DFT results

A surface N atom (bonded to H and Si, and to Si of the adsorbate; level with the adsorbate-free surface's top heavy atom) beside the adsorbed product of the step N-H* + SiMe3(NMe2) → N-SiMe3* + HNMe2 on α-cristobalite SiO2(101) with 4.9 NH2 per nm² (coverage 0.61 per nm²) was studied in PBEsol ΔSCF on r2SCAN+rVV10 geometries (remark: its lab check passed, but had no case like this; one of several forms of this termination; the surface is metastable, as it has a lower form; the product may have lower forms), where its N 1s core-level binding energy (CLBE, from the surface's pre-adsorption vacuum level, aligned to one measured peak) equals 402.14 eV.

A surface N atom (bonded to 3 Si; 1.7 Å below the surface's top heavy atom; one of 3 alike) of β-Si3N4(0001) with 6.0 Cl and 6.0 NH per nm² was studied in r2SCAN ΔSCF on r2SCAN+rVV10 geometries (remark: its lab check passed, but had no case like this), where its N 1s core ionization energy (vacuum-level reference, calibrated using one measured peak) equals 402.64 eV, its N 1s binding energy shift relative to the substrate peak equals -0.02 eV, its N 1s XPS shift due to initial-state effects, measured from the substrate's own peak equals -0.25 eV and its final-state relaxation term in BE(N 1s) − BE(substrate N 1s) equals 0.23 eV.